| Compound | Space group | Theory | Result |
|---|---|---|---|
| La3MnBi5 | P63/mcm | r2SCAN+rVV10 | occupied Bi 6s band centre relative to EF -10.70 eV; number of 6p electrons per bismuth atom in filled states 3.5; occupied Bi 6p band centre relative to EF -2.25 eV |
| SrLaTe₂ | #166 | r2SCAN+rVV10 | occupied Te 5p band centre relative to EF -3.83 eV |
| Ho2Ni12As7 | P-6 | r2SCAN meta-GGA | occupied As 4p band centre relative to EF -5.07 eV |
| CeAg₂SnBr₈ | #10 | r2SCAN+rVV10 | occupied Sn 5s band centre relative to EF -5.86 eV; number of 5p electrons per tin atom in filled states 1.6; number of 4p electrons per bromine atom in filled states 5.4; occupied Br 4p band centre relative to EF -2.79 eV |
| Hf4C2SbTe | P-6m2 | r2SCAN meta-GGA | occupied Sb 5p band centre relative to EF -3.32 eV; number of 5s electrons per tellurium atom in filled states 1.6; occupied Te 5s band centre relative to EF -12.70 eV; number of 5p electrons per tellurium atom in filled states 4.3; occupied Te 5p band centre relative to EF -4.37 eV |
| La₆As₃TeS₂ | #12 | r2SCAN+rVV10 | occupied S 3p band centre relative to EF -4.40 eV |
| In₂AsSe | #123 | r2SCAN meta-GGA | occupied As 4p band centre relative to EF -2.88 eV; number of 4p electrons per selenium atom in filled states 4.5; occupied Se 4p band centre relative to EF -3.83 eV |
| BaAlBi₂ | #63 | r2SCAN+rVV10 | occupied Bi 6p band centre relative to EF -2.58 eV |